DFT results

compound & space group & experiment & functional & remark & result \\
\hline
C15 LaNi2 & Fd-3m, no. 227 & - & r2SCAN meta-GGA & - & Drude plasma frequency calculated with r2SCAN 3.68 eV; r2SCAN square-wire resistivity ρ (w = 8 nm, T = 300 K) 42.6 μΩ·cm; electrical resistivity due to phonon scattering at 77 K, calculated with Ziman's formula and the r2SCAN functional 6.84 μΩ·cm; Drude momentum relaxation time at T = 300 K calculated with r²SCAN 11.0 fs; r2SCAN phonon-limited TCR at 300 K 0.345 % per K; resistivity anisotropy ρ_max/ρ_min (r2SCAN) 1.00 \\
aeschynite-type CaTa2O6 & - & CaTa2O6 (phase not stated): band gap = 4.0 eV & r2SCANh & - & calculated energy gap 5.0 eV \\
SrBe3O4 & P-62c, no. 190 & - & r2SCANh & - & heat of formation -3.0 eV atom⁻¹ \\
BaH(OH) & P4/nmm, no. 129 & - & r2SCAN meta-GGA & - & density ρ 4.60 g cm⁻³; energy relative to the most stable decomposition products -16 meV/atom; atomisation energy per atom 3.85 eV atom⁻¹ \\
Ge4Te3S & R3m, no. 160 & - & r2SCAN meta-GGA & - & average volume per atom 26 Å^3/atom \\
Sr2CoScAsO3 & P4/nmm & - & r2SCAN meta-GGA & the magnetic order is undecided & maximum on-site magnetic moment 0.64 Bohr magnetons; net magnetization 0.05 T; magnitude of the spin polarization at the Fermi level 35 %; ferromagnetic stabilization energy relative to the lowest competing magnetic order 0.0 meV per magnetic atom \\
ilmenite CdSnO3 & R-3, no. 148 & - & r2SCAN meta-GGA & - & κ_L along a at 300 K (BTE, r2SCAN) 9.29 W/(m K); lattice contribution to the thermal conductivity along b at 300 K (Boltzmann transport, r2SCAN meta-GGA) 9.29 W/(m K); lattice thermal conductivity along [001] at 300 K obtained by solving the BTE with r2SCAN force constants 6.38 W/(m K); thermal-conductivity-weighted median phonon mean free path at 300 K from r2SCAN BTE calculations 76.5 nm; mean κ_lat at 300 K with no phonon–isotope scattering (r2SCAN phonon BTE) 8.45 W/(m K); relative weight of four-phonon processes in the scattering of heat-conducting phonons at 300 K (r2SCAN Boltzmann transport) 8.7 % \\
FeTiSbO6(1 1 0) slab & P42nm, no. 102 & - & r2SCAN+U & - & IP 7.7 eV \\